First-principles data

Sn2HgO2Cl2 (C2/m) / hybrid DFT (HSE06) / theoretical band-gap energy 2.93 eV
GaZr4SiC2 (P-6m2, no. 187) / hybrid DFT (HSE06) / theoretical band-gap energy 0.00 eV
RhRbCs2Cl6 (Fm-3m, no. 225), under +1.5% shear between [110] and [001] / hybrid DFT (HSE06) / theoretical band-gap energy 3.51 eV
B2PAs (P-4m2, no. 115), ε_[100] = -3.6%, uniaxial / DSH / theoretical band-gap energy 1.35 eV
Ga5PBi2Sb2 (R3m, no. 160) / hybrid DFT (HSE06) / theoretical band-gap energy 0.00 eV
GaPdBa (P-6m2, no. 187) / hybrid DFT (HSE06) / theoretical band-gap energy 0.00 eV
YClIBr (C2, no. 5) / HSE06+D3 / theoretical band-gap energy 4.38 eV
PdCoIn2 (Fm-3m) / hybrid DFT (HSE06) / theoretical band-gap energy 0.00 eV